Relaxed structures from a DFT study of interstitial Cr in HfZrO4 (P21)

They can include metastable forms and reference structures, such as a clean host or a free molecule. Learned potentials proposed many of the starting structures, and made any amorphous part.

A periodic cell (CrHf16O64Zr16, charge +4, atomic moments summing to 1.8 μB), relaxed in r2SCAN with forces of up to 0.32 eV/Å left:
97
Lattice="-0.0046 0 10.5321 10.0993 0 5.2652 -0.0023 10.1551 5.266" pbc="T T T"
Zr 1.157 2.554 2.521
Zr 3.867 0.035 2.714
O 2.803 3.261 3.465
O 0.183 1.275 3.826
O 5.192 1.265 3.798
O 0.225 6.331 3.854
O 0.124 3.801 4.097
O 2.798 0.714 4.429
O 2.754 5.946 4.719
Hf 3.789 2.396 5.179
Hf 1.088 5.077 5.496
O 7.337 3.277 6.021
O 2.232 3.371 6.017
O 2.229 8.442 6.017
O 4.92 1.183 6.392
O 9.924 1.277 6.473
O 4.835 6.326 6.464
O 5.006 3.751 6.939
O 2.243 0.787 7.034
O 7.265 0.648 7.097
O 7.249 5.852 7.199
O 2.103 5.774 7.277
Zr 6.368 2.386 7.7
Zr 1.158 2.529 7.693
Zr 1.184 7.614 7.719
Zr 6.226 7.622 7.725
Zr 3.844 5.014 8.02
Zr 8.922 5.108 8.086
O 2.825 3.146 8.61
O 2.875 8.362 8.591
O 7.937 8.361 8.606
O 7.771 3.417 8.731
O 0.187 1.253 9.099
O 5.147 1.326 9.056
O 5.195 6.345 9.069
O 0.159 6.361 9.152
O 5.259 8.915 9.249
O 0.144 3.802 9.336
O 0.177 8.887 9.3
O 2.778 0.511 9.644
O 7.84 0.84 9.703
O 4.761 3.993 9.846
O 7.947 5.888 9.812
O 2.785 5.833 9.881
Hf 3.678 2.145 10.297
Hf 8.949 7.647 10.331
Hf 3.916 7.732 10.282
Hf 8.887 2.543 10.384
Hf 6.276 10.104 10.619
Hf 6.269 0.017 10.669
Hf 0.914 5.125 10.665
Hf 6.391 5.071 10.68
Hf 1.162 10.127 10.675
O 2.356 3.498 11.178
Cr 3.609 4.839 11.171
O 7.261 8.323 11.216
O 2.237 8.369 11.236
O 7.199 3.301 11.264
O 4.782 6.277 11.59
O 4.926 1.301 11.677
O 9.908 1.254 11.678
O 9.864 6.364 11.751
O 9.863 3.802 11.949
O 4.897 8.811 11.856
O 9.925 8.893 11.893
O 2.338 1.01 12.161
O 4.809 3.937 12.286
O 7.256 0.778 12.395
O 2.303 5.66 12.391
O 7.157 5.794 12.449
Zr 6.232 2.532 13.047
Zr 1.222 7.63 13.009
Zr 6.258 7.625 13.009
Zr 3.878 10.085 13.192
Zr 8.871 5.099 13.339
Zr 8.948 10.136 13.306
Zr 3.833 5.069 13.828
O 2.966 8.223 13.827
O 7.874 3.302 13.916
O 7.933 8.326 13.872
O 5.285 6.365 14.477
O 0.233 8.869 14.543
O 5.275 8.934 14.545
O 5.13 3.778 14.885
O 7.898 0.761 15.031
O 7.919 5.82 15.127
Hf 8.911 2.494 15.598
Hf 8.901 7.645 15.633
Hf 3.91 7.703 15.668
Hf 1.103 10.119 15.942
Hf 6.278 5.059 16.074
O 7.275 8.431 16.5
O 9.898 6.381 17.044
O 9.966 3.818 17.212
O 4.882 8.911 17.158
O 9.959 8.881 17.18
Zr 8.916 10.146 18.536

A periodic cell (CrHf16O64Zr16, charge +2, atomic moments summing to 1.8 μB), relaxed in r2SCAN with forces of up to 0.31 eV/Å left:
97
Lattice="-0.0046 0 10.5321 10.0993 0 5.2652 -0.0023 10.1551 5.266" pbc="T T T"
O 2.24 0.873 1.779
Zr 1.177 2.579 2.487
Zr 3.863 0.044 2.747
O 2.845 3.26 3.416
O 0.192 1.29 3.835
O 5.209 1.272 3.825
O 0.203 6.349 3.845
O 0.153 3.82 4.07
O 2.832 0.731 4.507
O 7.9 0.768 4.521
O 2.788 5.921 4.668
Hf 3.832 2.481 5.153
Hf 1.133 5.095 5.458
O 2.205 3.334 5.983
O 7.305 3.282 5.997
O 2.202 8.403 5.992
O 4.89 1.227 6.411
O 9.905 1.288 6.468
O 4.824 6.345 6.481
O 4.95 3.78 6.866
O 2.179 0.746 7.115
O 7.241 0.685 7.127
O 2.11 5.776 7.245
O 7.218 5.836 7.208
Zr 6.329 2.444 7.686
Zr 1.154 2.548 7.703
Zr 1.185 7.62 7.729
Zr 6.214 7.634 7.733
Zr 8.945 0.006 8.054
Zr 3.84 5.058 8.056
Zr 8.912 5.116 8.076
O 2.848 3.171 8.575
O 2.874 8.384 8.589
O 7.934 8.353 8.602
O 7.822 3.364 8.69
O 0.182 1.268 9.114
O 5.179 1.324 9.063
O 0.134 6.375 9.133
O 5.195 6.366 9.097
O 0.169 3.818 9.321
O 0.177 8.902 9.312
O 5.256 8.92 9.275
O 2.798 0.579 9.721
O 7.865 0.807 9.756
O 4.85 3.978 9.761
O 2.729 5.917 9.826
O 7.926 5.87 9.826
Hf 3.731 2.259 10.287
Hf 8.935 7.642 10.34
Hf 3.894 7.721 10.3
Hf 8.916 2.557 10.368
Hf 6.253 10.137 10.64
Hf 6.246 0.016 10.682
Hf 0.976 5.138 10.673
Hf 6.347 5.069 10.733
Hf 1.165 10.153 10.683
O 2.275 3.409 11.176
Cr 3.611 4.862 11.185
O 2.221 8.391 11.237
O 7.258 8.358 11.218
O 7.256 3.299 11.262
O 4.821 6.347 11.648
O 4.887 1.298 11.692
O 9.895 1.272 11.697
O 9.886 6.372 11.731
O 9.885 3.82 11.932
O 4.883 8.865 11.876
O 9.918 8.901 11.915
O 4.947 3.9 12.231
O 7.228 0.735 12.419
O 2.221 5.722 12.386
O 7.195 5.829 12.469
Zr 1.205 7.63 12.991
Zr 6.236 7.642 13.001
Zr 6.242 2.54 13.054
Zr 3.859 10.117 13.229
Zr 8.916 0.002 13.291
Zr 8.892 5.103 13.331
Zr 3.875 5.079 13.624
O 2.937 8.265 13.834
O 7.915 3.292 13.9
O 7.922 8.348 13.873
O 5.289 6.386 14.471
O 0.211 8.882 14.563
O 5.251 8.941 14.556
O 5.195 3.788 14.818
O 7.909 5.819 15.128
Hf 8.921 2.528 15.605
Hf 8.892 7.646 15.624
Hf 3.887 7.678 15.653
Hf 6.245 5.088 16.039
Hf 1.11 10.132 15.96
O 7.243 8.401 16.492
O 9.87 6.39 17.028
O 9.926 3.828 17.201
O 4.862 8.911 17.171
O 9.934 8.894 17.182

A periodic cell (CrHf16O64Zr16, charge +2, atomic moments summing to 3.4 μB), relaxed in r2SCAN with forces of up to 0.15 eV/Å left:
97
Lattice="-0.0046 0 10.5321 10.0993 0 5.2652 -0.0023 10.1551 5.266" pbc="T T T"
O 2.204 0.833 1.86
Zr 1.181 2.582 2.475
Zr 3.867 0.051 2.768
O 2.873 3.262 3.404
O 0.204 1.3 3.844
O 5.225 1.289 3.845
O 0.192 6.36 3.881
O 0.19 3.83 4.07
O 7.906 0.748 4.549
O 2.856 0.725 4.553
O 2.814 5.882 4.668
Hf 3.859 2.496 5.149
Hf 1.17 0.009 5.431
Hf 6.251 0.005 5.427
Hf 1.113 5.09 5.477
O 2.196 3.311 5.98
O 7.263 3.287 5.985
O 2.204 8.412 5.999
O 4.875 1.249 6.455
O 9.915 1.304 6.466
O 4.839 6.356 6.486
O 4.872 3.8 6.699
O 2.171 0.737 7.161
O 7.23 0.717 7.168
O 2.124 5.8 7.22
O 7.187 5.784 7.23
Zr 6.256 2.543 7.733
Zr 1.177 2.55 7.723
Zr 1.175 7.641 7.739
Zr 6.225 7.627 7.758
Zr 3.853 5.066 8.018
Zr 8.928 0.035 8.051
Zr 8.913 5.103 8.089
O 2.898 3.234 8.581
O 7.951 3.27 8.622
O 7.946 8.338 8.608
O 2.876 8.39 8.603
O 5.227 1.229 9.08
O 0.181 1.28 9.123
O 5.161 6.348 9.13
O 0.11 6.379 9.125
O 0.139 3.819 9.314
O 5.288 3.758 9.329
O 0.184 8.909 9.32
O 5.264 8.921 9.304
O 2.835 0.696 9.779
O 7.909 0.756 9.817
O 2.68 5.931 9.804
O 7.906 5.856 9.83
Hf 3.896 2.388 10.258
Hf 3.881 7.742 10.314
Hf 8.934 2.543 10.36
Hf 8.937 7.654 10.353
Hf 1.15 0.016 10.699
Hf 6.299 5.05 10.669
Hf 0.906 5.136 10.656
O 2.267 3.415 11.149
O 7.263 3.297 11.242
Cr 3.52 4.91 11.167
O 7.251 8.36 11.236
O 2.211 8.388 11.256
O 4.887 1.272 11.697
O 9.912 1.284 11.719
O 4.763 6.325 11.674
O 9.865 6.372 11.748
O 9.898 3.823 11.937
O 4.876 8.867 11.906
O 9.918 8.913 11.924
O 4.86 3.829 12.013
O 7.221 0.729 12.443
O 2.141 5.744 12.464
O 7.147 5.796 12.455
Zr 6.231 2.535 13.009
Zr 1.187 7.639 13.011
Zr 6.24 7.635 13.002
Zr 8.924 0.012 13.307
Zr 8.86 5.095 13.312
Zr 3.854 10.118 13.28
Zr 3.853 5.094 13.671
O 7.9 3.266 13.884
O 2.909 8.285 13.881
O 7.912 8.352 13.877
O 5.266 6.374 14.473
O 0.208 8.902 14.585
O 5.244 8.896 14.589
O 5.219 3.812 14.688
O 7.903 5.822 15.114
Hf 8.892 2.521 15.615
Hf 8.893 7.668 15.621
Hf 3.892 7.687 15.683
Hf 6.25 5.091 16.02
Hf 6.25 10.146 15.956
O 7.231 8.362 16.512
O 9.831 6.396 17.032
O 9.913 3.834 17.188
O 4.866 8.901 17.203
O 9.921 8.902 17.187

A periodic cell (CrHf16O64Zr16), relaxed in r2SCAN with forces of up to 0.29 eV/Å left:
97
Lattice="-0.0046 0 10.5321 10.0993 0 5.2652 -0.0023 10.1551 5.266" pbc="T T T"
O 2.194 0.816 1.865
Zr 1.088 2.546 2.509
O 2.69 3.458 3.492
O 4.939 1.427 3.552
O 0.158 1.244 3.882
O 0.164 6.342 3.856
O 0.111 3.827 4.106
O 7.786 0.824 4.496
O 2.793 0.722 4.57
O 2.822 5.908 4.587
Hf 3.839 2.523 5.088
Hf 1.19 5.058 5.425
O 2.173 3.277 5.984
O 7.255 3.303 5.962
O 2.255 8.457 6.027
O 4.903 1.239 6.325
O 9.859 1.257 6.455
O 4.852 6.344 6.473
O 4.842 3.793 6.663
O 2.154 0.741 7.168
O 7.225 0.687 7.177
O 2.158 5.804 7.176
O 7.203 5.796 7.192
Zr 6.24 2.546 7.684
Zr 1.159 2.554 7.736
Zr 1.166 7.603 7.734
Zr 6.25 7.614 7.741
Zr 3.872 5.111 8.049
Zr 3.815 10.029 8.041
Zr 8.897 5.075 8.062
O 7.942 3.225 8.581
O 2.843 3.321 8.565
O 7.926 8.354 8.644
O 2.857 8.234 8.664
O 5.209 1.235 8.98
O 0.131 1.264 9.13
O 0.196 6.338 9.14
O 5.235 6.371 9.138
O 5.29 3.821 9.272
O 0.192 8.873 9.342
O 0.216 3.8 9.354
O 5.228 8.927 9.354
O 2.798 0.756 9.742
O 7.876 0.747 9.807
O 2.873 5.793 9.848
O 7.873 5.836 9.822
Hf 3.888 2.503 10.177
Hf 8.908 2.531 10.365
Hf 3.874 7.594 10.393
Hf 8.95 7.597 10.361
Hf 1.16 0.022 10.69
Hf 1.202 5.068 10.726
Hf 6.219 5.071 10.701
Hf 6.289 10.07 10.742
Hf 1.156 10.152 10.71
O 7.265 3.306 11.214
O 2.28 3.283 11.299
O 7.286 8.349 11.262
O 2.22 8.381 11.273
O 4.883 1.251 11.552
O 9.88 1.266 11.736
O 4.875 6.339 11.734
O 9.918 6.343 11.721
O 4.873 3.775 11.944
O 9.929 8.884 11.933
O 9.908 3.809 11.96
O 4.89 8.846 11.956
O 7.217 0.712 12.42
O 2.174 5.823 12.443
O 7.226 5.787 12.452
Cr 3.581 2.339 12.608
Zr 6.305 2.54 12.98
Zr 1.186 7.61 13.01
Zr 6.239 7.587 13.033
Zr 8.906 0.002 13.317
Zr 8.929 5.096 13.342
Zr 3.836 10.122 13.266
Zr 8.908 10.141 13.337
Zr 3.865 5.073 13.366
O 7.947 3.311 13.903
O 2.88 8.339 13.896
O 7.946 8.315 13.886
O 5.245 6.347 14.422
O 5.216 3.824 14.64
O 0.194 8.885 14.612
O 5.237 8.876 14.597
O 7.895 5.83 15.105
Hf 8.919 2.562 15.627
Hf 3.872 7.632 15.64
Hf 8.934 7.601 15.642
Hf 6.227 10.13 15.931
Hf 6.207 5.08 15.963
O 7.274 8.358 16.513
O 9.914 6.344 17.001
O 9.901 3.825 17.176
O 4.906 8.855 17.198
O 9.914 8.875 17.221

A periodic cell (CrHf16O64Zr16, atomic moments summing to 1.6 μB), relaxed in r2SCAN with forces of up to 0.21 eV/Å left:
97
Lattice="-0.0046 0 10.5321 10.0993 0 5.2652 -0.0023 10.1551 5.266" pbc="T T T"
O 2.182 0.785 1.893
Zr 1.18 2.571 2.46
Zr 3.87 0.047 2.783
O 2.89 3.219 3.376
O 0.205 1.278 3.85
O 5.239 1.27 3.864
O 0.181 6.348 3.867
O 0.208 3.819 4.057
O 2.864 0.724 4.575
O 7.906 0.734 4.565
O 2.807 5.881 4.622
Hf 3.877 2.518 5.134
Hf 1.174 0.004 5.435
Hf 1.156 5.087 5.454
O 2.192 3.284 5.963
O 7.258 3.273 5.973
O 2.203 8.379 5.999
O 4.872 1.258 6.467
O 9.915 1.282 6.462
O 4.838 6.355 6.499
O 4.86 3.803 6.675
O 2.161 0.719 7.176
O 7.229 0.694 7.181
O 2.135 5.771 7.207
O 7.179 5.769 7.221
Zr 1.176 2.541 7.724
Zr 6.255 2.541 7.721
Zr 1.194 7.605 7.757
Zr 6.212 7.617 7.754
Zr 8.93 0.01 8.063
Zr 3.853 5.037 8.111
Zr 8.903 5.09 8.08
O 2.911 3.196 8.568
O 7.984 3.227 8.604
O 7.94 8.323 8.609
O 2.876 8.411 8.604
O 5.241 1.235 9.109
O 0.178 1.263 9.122
O 0.089 6.361 9.113
O 5.183 6.356 9.152
O 5.382 3.743 9.274
O 0.173 3.802 9.305
O 0.183 8.885 9.343
O 5.26 8.907 9.319
O 2.644 6.027 9.746
O 2.833 0.712 9.812
O 7.914 0.733 9.835
O 7.897 5.838 9.823
Hf 3.92 2.488 10.306
Hf 3.864 7.714 10.333
Hf 8.942 2.538 10.355
Hf 8.93 7.627 10.362
Hf 6.255 5.049 10.684
Hf 0.982 5.112 10.686
Hf 6.24 10.152 10.706
Cr 3.504 4.921 11.096
O 7.287 3.292 11.248
O 2.219 3.37 11.184
O 7.252 8.354 11.238
O 2.206 8.395 11.263
O 4.878 1.263 11.726
O 9.91 1.273 11.724
O 4.798 6.339 11.703
O 9.885 6.354 11.732
O 9.909 3.811 11.927
O 4.869 8.884 11.932
O 4.887 3.805 11.953
O 9.925 8.886 11.952
O 2.139 5.782 12.419
O 7.217 0.711 12.453
O 7.178 5.798 12.452
Zr 6.228 2.537 13.006
Zr 1.187 7.621 13.006
Zr 6.218 7.619 13.008
Zr 8.876 5.075 13.31
Zr 3.852 10.146 13.327
Zr 3.872 5.048 13.518
O 7.928 3.239 13.877
O 2.89 8.317 13.889
O 7.905 8.339 13.883
O 5.269 6.364 14.459
O 0.193 8.888 14.607
O 5.234 8.887 14.602
O 5.266 3.776 14.653
O 7.888 5.801 15.114
Hf 8.906 2.524 15.616
Hf 8.888 7.632 15.623
Hf 3.878 7.636 15.665
Hf 6.211 5.086 16.002
Hf 6.233 10.143 15.965
Hf 1.166 10.153 15.972
O 7.229 8.351 16.512
O 9.825 6.382 17.031
O 9.883 3.816 17.184
O 4.863 8.893 17.21
O 9.918 8.892 17.202
Zr 8.915 10.153 18.587

A periodic cell (CrHf16O64Zr16, atomic moments summing to 3.4 μB), relaxed in r2SCAN with forces of up to 0.27 eV/Å left:
97
Lattice="-0.0046 0 10.5321 10.0993 0 5.2652 -0.0023 10.1551 5.266" pbc="T T T"
O 2.185 0.767 1.89
Zr 1.196 2.573 2.446
Zr 3.873 0.049 2.78
O 2.906 3.228 3.381
O 0.207 1.273 3.864
O 5.241 1.276 3.861
O 0.177 6.359 3.875
O 0.195 3.828 4.056
O 2.871 0.721 4.577
O 7.911 0.733 4.559
O 2.804 5.883 4.627
Hf 3.877 2.524 5.131
Hf 1.174 0.009 5.431
Hf 6.251 0.007 5.441
Hf 1.147 5.086 5.453
O 2.187 3.283 5.959
O 7.253 3.265 5.969
O 2.201 8.376 5.997
O 4.871 1.261 6.463
O 9.89 1.265 6.475
O 4.835 6.357 6.508
O 4.857 3.807 6.675
O 2.157 0.722 7.177
O 7.222 0.695 7.186
O 2.124 5.765 7.212
O 7.178 5.766 7.225
Zr 1.169 2.546 7.717
Zr 6.253 2.542 7.715
Zr 1.197 7.605 7.755
Zr 6.216 7.614 7.754
Zr 8.933 0.016 8.065
Zr 3.848 5.044 8.107
Zr 8.91 5.088 8.087
O 2.908 3.192 8.565
O 7.976 3.232 8.603
O 7.944 8.322 8.607
O 2.885 8.404 8.607
O 5.231 1.226 9.095
O 0.186 1.271 9.132
O 0.092 6.363 9.12
O 5.191 6.35 9.164
O 5.361 3.73 9.289
O 0.175 3.81 9.301
O 0.191 8.884 9.34
O 5.271 8.913 9.312
O 2.839 0.701 9.805
O 7.908 0.737 9.833
O 7.9 5.84 9.828
O 2.648 6.024 9.764
Hf 3.906 2.438 10.27
Hf 3.886 7.734 10.332
Hf 8.947 2.538 10.351
Hf 8.933 7.635 10.364
Hf 1.161 0 10.717
Hf 6.268 5.048 10.692
Hf 0.95 5.124 10.684
Cr 3.524 4.921 11.088
O 2.21 3.32 11.183
O 7.291 3.287 11.245
O 7.253 8.358 11.239
O 2.216 8.396 11.264
O 4.878 1.268 11.71
O 9.904 1.275 11.732
O 4.819 6.376 11.729
O 9.877 6.354 11.738
O 9.905 3.814 11.923
O 4.873 8.893 11.918
O 9.929 8.882 11.949
O 4.902 3.806 11.959
O 2.1 5.756 12.429
O 7.212 0.704 12.454
O 7.168 5.785 12.46
Zr 6.236 2.538 13.01
Zr 1.187 7.619 13.005
Zr 6.214 7.623 13.011
Zr 8.922 0.001 13.322
Zr 8.872 5.078 13.311
Zr 3.848 10.133 13.304
Zr 3.867 5.064 13.534
O 7.938 3.236 13.877
O 2.897 8.307 13.884
O 7.918 8.335 13.879
O 5.269 6.37 14.475
O 5.27 3.789 14.649
O 0.196 8.894 14.601
O 5.237 8.889 14.596
O 7.89 5.801 15.115
Hf 8.915 2.523 15.621
Hf 8.886 7.642 15.618
Hf 3.881 7.641 15.668
Hf 6.212 5.085 16.005
Hf 6.235 10.142 15.962
O 7.227 8.35 16.511
O 9.814 6.389 17.03
O 9.871 3.821 17.162
O 4.862 8.893 17.205
O 9.919 8.895 17.197

A periodic cell (CrHf16O64Zr16, charge +6), relaxed in r2SCAN with forces of up to 0.30 eV/Å left:
97
Lattice="-0.0046 0 10.5321 10.0993 0 5.2652 -0.0023 10.1551 5.266" pbc="T T T"
O 2.261 0.697 1.87
Zr 1.2 2.498 2.481
O 2.949 3.237 3.285
O 5.284 1.232 3.836
O 0.116 6.379 3.99
O 0.174 3.779 4.135
O 2.767 0.913 4.521
Hf 4.02 2.529 5.039
Hf 1.103 5.17 5.453
O 0.026 1.131 5.804
O 2.403 3.523 5.81
O 7.163 3.461 6.103
O 4.979 1.212 6.435
O 2.382 8.229 6.358
O 4.799 6.308 6.566
Zr 1.237 2.327 6.843
O 4.806 3.751 6.757
O 7.543 1.098 6.851
O 2.299 0.594 7.05
O 2.09 5.766 7.247
O 7.256 5.951 7.162
Zr 6.185 2.539 7.784
Zr 1.137 7.546 7.92
Zr 6.194 7.574 7.857
Zr 3.793 5.073 8.055
Zr 8.895 5.111 8.126
Zr 3.857 10.146 8.142
O 9.876 1.341 8.514
O 0.24 1.447 8.575
O 2.389 3.182 8.586
O 7.75 3.466 8.684
O 7.778 8.4 8.856
O 2.629 8.574 9.039
O 5.04 1.268 9.123
O 5.162 6.296 9.155
O 0.134 6.243 9.261
O 5.066 3.793 9.369
O 0.041 8.814 9.404
O 5.186 8.837 9.43
O 7.615 0.844 9.571
Cr 1.241 2.351 9.624
O 0.113 3.705 9.648
O 2.572 1.072 9.812
O 2.769 5.85 9.833
O 7.814 5.966 9.872
Hf 8.79 2.455 10.165
Hf 3.926 7.498 10.448
Hf 4.032 2.513 10.534
Hf 8.892 7.652 10.483
Hf 1.451 9.722 10.592
Hf 6.242 5.036 10.702
Hf 6.282 10.121 10.67
Hf 1.126 5.18 10.854
O 0.356 1.504 11.023
O 2.185 3.285 11.106
O 7.267 3.331 11.256
O 2.406 8.205 11.586
O 7.458 8.623 11.588
O 4.93 1.217 11.759
O 4.88 6.286 11.796
O 9.853 6.396 11.856
O 4.882 3.773 11.982
O 9.915 3.78 11.961
O 4.963 8.838 12.016
O 0.017 8.856 12.042
O 10.064 8.953 12.02
O 7.398 0.93 12.278
O 2.144 5.736 12.532
O 7.224 5.79 12.478
Zr 6.314 2.566 13.007
Zr 6.217 7.529 13.106
Zr 1.221 7.594 13.214
Zr 8.678 9.944 13.267
Zr 3.921 10.083 13.292
Zr 3.856 5.042 13.386
Zr 8.871 5.041 13.366
O 7.946 3.274 14.028
O 7.753 8.334 14.161
O 2.645 8.716 14.364
O 5.172 6.341 14.486
O 5.294 3.825 14.625
O 0.078 8.947 14.687
O 5.197 8.865 14.665
O 7.92 0.737 14.934
O 2.721 6.02 15.039
O 7.828 5.865 15.114
Hf 3.915 7.574 15.72
Hf 8.582 2.431 15.819
Hf 8.871 7.555 15.764
Hf 6.191 5.125 16.034
Hf 1.439 9.748 16.023
Hf 6.246 10.111 16.016
O 7.485 8.629 16.83
O 9.896 6.379 17.151
O 9.903 3.792 17.331
O 4.931 8.853 17.295
Zr 8.747 9.914 18.452

A periodic cell (CrHf16O64Zr16, charge +1, atomic moments summing to 0.9 μB), relaxed in r2SCAN with forces of up to 0.34 eV/Å left:
97
Lattice="-0.0046 0 10.5321 10.0993 0 5.2652 -0.0023 10.1551 5.266" pbc="T T T"
O 2.195 0.81 1.854
Zr 1.174 2.575 2.474
Zr 3.86 0.039 2.767
O 2.857 3.247 3.397
O 0.185 1.287 3.843
O 5.216 1.27 3.846
O 0.196 6.35 3.842
O 0.164 3.82 4.063
O 2.84 0.735 4.54
O 7.893 0.766 4.537
O 2.794 5.904 4.615
Hf 3.845 2.499 5.143
Hf 1.165 0.006 5.425
Hf 1.146 5.096 5.444
O 2.204 3.325 5.974
O 7.28 3.279 5.994
O 2.202 8.392 5.986
O 4.874 1.245 6.438
O 9.902 1.289 6.465
O 4.827 6.344 6.472
O 4.92 3.79 6.798
O 2.168 0.742 7.142
O 7.23 0.716 7.153
O 2.123 5.792 7.202
O 7.202 5.82 7.206
Zr 6.288 2.487 7.711
Zr 1.166 2.551 7.719
Zr 1.188 7.623 7.734
Zr 6.214 7.634 7.742
Zr 3.842 5.074 8.05
Zr 8.933 0.011 8.06
Zr 8.902 5.117 8.076
O 2.86 3.207 8.577
O 2.875 8.389 8.597
O 7.932 8.351 8.607
O 7.854 3.333 8.673
O 0.173 1.27 9.119
O 5.205 1.299 9.088
O 0.128 6.37 9.124
O 5.185 6.38 9.101
O 0.173 3.812 9.321
O 0.176 8.9 9.325
O 5.25 8.917 9.303
O 4.985 3.938 9.622
O 2.807 0.644 9.763
O 7.877 0.787 9.788
O 7.91 5.873 9.822
O 2.708 5.951 9.76
Hf 3.81 2.374 10.323
Hf 8.931 7.643 10.35
Hf 3.881 7.703 10.321
Hf 8.921 2.553 10.37
Hf 6.239 0.005 10.693
Hf 1.012 5.118 10.682
Hf 6.314 5.077 10.744
Hf 6.239 10.151 10.67
Cr 3.618 4.837 11.076
O 2.224 3.371 11.197
O 2.212 8.397 11.239
O 7.261 8.376 11.231
O 7.274 3.306 11.268
O 4.877 1.272 11.716
O 9.896 1.275 11.709
O 4.832 6.339 11.673
O 9.892 6.37 11.722
O 9.902 3.821 11.931
O 4.873 8.876 11.905
O 9.92 8.9 11.932
O 4.945 3.845 12.144
O 2.232 5.764 12.346
O 7.223 0.725 12.433
O 7.216 5.84 12.476
Zr 6.243 2.531 13.048
Zr 1.207 7.624 12.986
Zr 6.227 7.64 13.007
Zr 8.919 0.003 13.305
Zr 8.9 5.094 13.326
Zr 3.851 10.14 13.277
Zr 3.88 5.059 13.535
O 7.919 3.286 13.9
O 2.914 8.3 13.852
O 7.914 8.354 13.882
O 5.278 6.372 14.452
O 0.201 8.888 14.583
O 5.243 8.921 14.578
O 5.216 3.784 14.758
O 7.907 5.818 15.127
Hf 8.913 2.534 15.615
Hf 8.895 7.639 15.626
Hf 3.878 7.657 15.644
Hf 6.235 5.087 16.015
Hf 1.137 10.148 15.964
O 7.243 8.386 16.499
O 9.871 6.382 17.024
O 9.895 3.827 17.2
O 4.86 8.896 17.188
O 9.931 8.892 17.195

A periodic cell (CrHf16O64Zr16, charge +1, atomic moments summing to 2.5 μB), relaxed in r2SCAN with forces of up to 0.20 eV/Å left:
97
Lattice="-0.0046 0 10.5321 10.0993 0 5.2652 -0.0023 10.1551 5.266" pbc="T T T"
O 2.189 0.809 1.877
Zr 1.181 2.582 2.474
Zr 3.865 0.052 2.771
O 2.88 3.242 3.388
O 0.207 1.294 3.848
O 5.229 1.28 3.847
O 0.174 6.362 3.872
O 0.2 3.832 4.065
O 2.862 0.725 4.563
O 7.905 0.751 4.555
O 2.796 5.902 4.648
Hf 3.869 2.517 5.138
Hf 1.172 0.013 5.433
Hf 6.25 0.007 5.43
Hf 1.137 5.097 5.463
O 2.192 3.303 5.969
O 7.266 3.291 5.978
O 2.201 8.406 6
O 4.876 1.259 6.452
O 9.915 1.301 6.464
O 4.83 6.363 6.501
O 4.861 3.811 6.689
O 2.165 0.74 7.168
O 7.231 0.709 7.171
O 2.125 5.789 7.227
O 7.177 5.78 7.226
Zr 6.258 2.546 7.716
Zr 1.172 2.556 7.72
Zr 1.179 7.634 7.745
Zr 6.215 7.626 7.753
Zr 8.927 0.03 8.057
Zr 3.848 5.064 8.072
Zr 8.904 5.098 8.083
O 2.908 3.222 8.573
O 7.973 3.246 8.607
O 7.939 8.335 8.608
O 2.878 8.395 8.605
O 5.232 1.229 9.081
O 0.181 1.281 9.123
O 5.175 6.349 9.149
O 0.1 6.38 9.123
O 5.344 3.742 9.297
O 0.162 3.823 9.314
O 0.183 8.904 9.329
O 5.262 8.917 9.309
O 2.836 0.713 9.793
O 7.912 0.747 9.826
O 7.9 5.845 9.828
O 2.671 5.976 9.809
Hf 3.914 2.424 10.257
Hf 3.874 7.741 10.326
Hf 8.939 2.548 10.357
Hf 8.929 7.645 10.357
Hf 1.155 0.012 10.702
Hf 6.276 5.048 10.679
Hf 0.936 5.15 10.677
O 7.278 3.292 11.244
O 2.268 3.394 11.165
Cr 3.52 4.902 11.189
O 7.248 8.361 11.235
O 2.209 8.401 11.263
O 4.884 1.277 11.702
O 9.91 1.286 11.723
O 4.776 6.343 11.688
O 9.875 6.372 11.742
O 9.902 3.825 11.934
O 4.872 8.879 11.913
O 9.918 8.909 11.935
O 4.896 3.819 11.991
O 7.215 0.717 12.448
O 2.104 5.766 12.443
O 7.155 5.798 12.454
Zr 6.237 2.537 13.016
Zr 1.179 7.633 13.01
Zr 6.225 7.629 13.007
Zr 8.92 0.012 13.315
Zr 8.866 5.094 13.313
Zr 3.849 10.129 13.293
Zr 3.858 5.078 13.583
O 7.924 3.258 13.88
O 2.893 8.311 13.883
O 7.907 8.351 13.876
O 5.269 6.379 14.471
O 0.196 8.902 14.596
O 5.235 8.896 14.593
O 5.251 3.793 14.672
O 7.892 5.818 15.112
Hf 8.904 2.532 15.617
Hf 8.884 7.661 15.618
Hf 3.878 7.663 15.671
Hf 6.219 5.096 16.008
Hf 6.239 10.147 15.956
O 7.224 8.358 16.511
O 9.808 6.4 17.029
O 9.912 3.832 17.184
O 4.861 8.904 17.204
O 9.916 8.905 17.192
